DFT results

crystal, symmetry, system, theory, remark, result
amorphous ternary oxide containing indium and zinc in a mole ratio of 5 to 1, -, "O atom (bonded to 4 In at 2.12 to 2.29 Å), defect-free, quenched sample 1", r2SCAN with semicore states, such values missed their lab check; a learned potential made the glass, C_Q(¹⁷O) 2.11 MHz
(10-14) twin boundary in corundum Al2O3, -, -, r2SCAN, -, "radius of the largest empty sphere, measured to the nearest atom center 1.94 Å"
Ti2CN, "I41/amd, no. 141", "W hopping between interstitial positions, an ordered alloy", r2SCAN, -, QTAIM (Bader) net atomic charge of W at the saddle point 1.20 e; local magnetic moment on W in the transition state 0.0 Bohr magnetons; relaxation volume ΔV_rel at the transition state 28.2 Å3; shortest W–N separation in the transition-state geometry 1.90 Å; shortest W–C separation in the transition-state geometry 2.17 Å; shortest W–Ti separation in the transition-state geometry 2.25 Å
Si(100)-(2×1):Cl with one Cl per dimer atom, -, "reaction SiHCl3 → SiHCl2* + Cl* (opening one of the surface's Si-Si bonds), 1.18 nm² cell", optB88-vdW//r2SCAN+rVV10, r2SCAN+rVV10 missed its lab check on barriers; a higher saddle may lie on the way; an unconfirmed saddle, Ea from the adsorbed state 3.12 eV; ΔE‡ relative to the separated reactants 2.74 eV